First-principles data

monoclinic Hf₂Ni₂Si₃ [P2₁/m], neutral nickel self-interstitial (Niᵢ), 28-atom cell, from the pure elements by r2SCAN → ΔEf 1.7 eV
tetragonal InGa₂Al₃P₆ [P4̄m2], neutral gallium self-interstitial (Gaᵢ), 24-atom cell, from the pure elements by r²SCAN+D3(BJ)-ATM → ΔEf 3.5 eV
tetragonal Zr₂TiAu [P4/mmm], neutral zirconium on the titanium site (Zr(Ti)), 32-atom cell, from the pure elements by SG4 (remark: doubtful: it includes the strain energy of another functional's geometry) → ΔEf -0.1 eV
Bi2Se3 [R-3c], neutral Bi-on-Se antisite, 30-atom cell, Se-rich by MS0 (remark: doubtful: it includes the strain energy of another functional's geometry) → ΔEf 2.5 eV
trigonal In₅GaSe₆ [P3m1], neutral indium vacancy (V(In)) (site 2 of 5), 36-atom cell, from the pure elements by vdW-DF-cx (remark: doubtful: it includes the strain energy of another functional's geometry) → ΔEf 2.4 eV
tetragonal V₃W₅ [P4/mmm], neutral vanadium vacancy (Vac(V)) (site 1 of 2), 32-atom cell, V-rich by r2SCAN → ΔEf 4.4 eV
Ba4CaF10 [I4/m], neutral Ba vacancy, 30-atom cell, from the pure elements by SevenNet-l3i5 (machine-learned potential) → ΔEf 11.8 eV
orthorhombic Sb₂SeTe₂ [Pnma], neutral antimony vacancy (V(Sb)) (2-fold site), 40-atom cell, from the pure elements by r2SCAN (remark: doubtful: it includes the strain energy of another functional's geometry) → ΔEf 1.6 eV
hexagonal Ca₂HfIr₃ [P6₃/mmc], neutral calcium vacancy (V(Ca)), 36-atom cell, from the pure elements by PBEsol → ΔEf 2.4 eV
cubic Cu₆InO₈Cl [Fm3̄m], neutral copper vacancy (V(Cu)), 32-atom cell, from the pure elements by PET-OMAD-S (machine-learned potential) → ΔEf 2.4 eV
monoclinic Ga₆Te₃Se₂S [Cm], neutral gallium vacancy (V(Ga)) (site 2 of 6), 36-atom cell, from the pure elements by HSE06+D3(BJ) (remark: doubtful: it includes the strain energy of another functional's geometry) → ΔEf 2.7 eV
trigonal NbWAlC [P3̄m1], neutral aluminum on the carbon site (Al(C)) (next to 6 W), 32-atom cell, from the pure elements by MS1 (remark: doubtful: it includes the strain energy of another functional's geometry) → ΔEf 4.0 eV